{"compound": "C3Mo2W", "space_group": "Amm2", "method": "GGA-PBEsol", "B0 [GPa]": 385}
{"compound": "Ba2BrIO", "space_group": "C2/m", "method": "GGA-PBEsol", "B0 [GPa]": 15}
{"compound": "AlAs3In3Sb", "space_group": "R3m", "method": "vdW-DF2", "B0 [GPa]": 37}
{"compound": "Ga3Ru2", "space_group": "I4/mmm", "method": "SevenNet-l3i5 (machine-learned potential)", "B0 [GPa]": 162}
{"compound": "Al3AsSb2", "space_group": "Cm", "method": "MACE-MPA-0 (machine-learned potential)", "B0 [GPa]": 56}
{"compound": "Au5In", "space_group": "P-62m", "method": "GGA-PBEsol", "B0 [GPa]": 153}
{"compound": "LaMgZn2", "space_group": "Amm2", "method": "MACE-MPA-0 (machine-learned potential)", "remark": "doubtful: it relaxed to a cell whose proportions differ from the given one's by over 8%", "B0 [GPa]": 41}
{"compound": "Hg3Mg3S4Se2", "space_group": "P3m1", "method": "GGA-PBEsol", "B0 [GPa]": 54}
{"compound": "Cd2SSe3Zn2", "space_group": "Amm2", "method": "Stillinger-Weber (force field)", "B0 [GPa]": 65}
{"compound": "MgO6Sr5", "space_group": "C2/m", "method": "GGA-PBEsol", "B0 [GPa]": 97}
{"compound": "Ag3AuPdSn", "space_group": "P1", "method": "GGA-PBEsol", "B0 [GPa]": 130}
{"compound": "BaFeO6Ru", "space_group": "P312", "method": "PET-OMat-S (machine-learned potential)", "B0 [GPa]": 79}